Computed values

CdZn5S6 (P3m1), at 1.5 GPa
functional: PET-OMAD-S (machine-learned potential)
V/N: 20 A^3/atom

Fe2Ni (I4/mmm), at 4.5 GPa
functional: DFT-PBE
net magnetic moment μ: 1.8 μB per atom

K2Be2AsBi (P-6m2)
functional: SCAN
V/N: 26 A^3/atom

Ge7SSe3Te3 (Cm)
functional: PET-OMat-S (machine-learned potential)
V/N: 25 A^3/atom

InAlO3 (R32)
functional: MACE-MPA-0 (machine-learned potential)
lowest q = 0 optical phonon frequency ν_opt (minus sign if imaginary): 148.3 cm⁻¹

Sb2S2Te (I41md)
functional: DFT-PBEsol
hole eff. mass (directional harmonic avg.): 0.522 m₀

RhCo2Pt3 (P4/mmm), -0.5% uniaxial strain along [100]
functional: MACE-MPA-0 (machine-learned potential)
V/N: 14 A^3/atom

BaSrIrO4 (I4mm)
functional: MACE-MPA-0 (machine-learned potential)
elastic stiffness coefficient c44: 41.65 GPa
Poisson's ratio νH in the Hill approximation: 0.318
polycrystalline longitudinal sound velocity: 4.824 km/s
vt (polycrystal): 2.493 km/s
Debye temperature from elastic constants: 336.1 K

Zr4PtZn (C2/m), +2% biaxial strain in the (001) plane, other dimensions held
functional: DFT-PBEsol
⟨dNN⟩: 2.907 Å
shortest Zn–neighbor distance in the first coordination shell: 2.909 Å
distance from zinc to the furthest atom in its first coordination sphere: 2.930 Å

TiO2 (titanium dioxide) (Fm-3m), on the lattice of HfO2
functional: LAK
elastic stiffness coefficient c11: 443.9 GPa
elastic stiffness coefficient c12: -16.22 GPa
elastic stiffness coefficient c44: -3.22 GPa

H4NF (P63mc), +2.25% shear strain between [1-100] and [0001]
functional: vdW-DF-cx
strain energy per atom: 0.077 meV/atom
τ: 0.105 GPa

TiTaCN (P3m1)
functional: PET-OMat-S (machine-learned potential)
bulk modulus B0: 257 GPa

B6N5As (Cm), at 8 GPa
functional: HSE06@PBE
calculated band-gap energy: 1.3 eV

Bi2FeAlO6 (R-3), +2% biaxial strain in the (0001) plane
functional: DFT-PBE
remark: doubtful
hole eff. mass (directional harmonic avg.): 2.139 m₀

Pb2AlNbO6 (P4/mmm), -1% biaxial strain in the (001) plane
functional: MACE-MPA-0 (machine-learned potential)
strain energy per atom: 2.422 meV/atom
average in-plane normal stress (+ tensile, − compressive): -3.079 GPa

ordered Ge0.75Sn0.25 (Fm-3m)
functional: DFT (LDA)
E_f: 0.3 eV atom⁻¹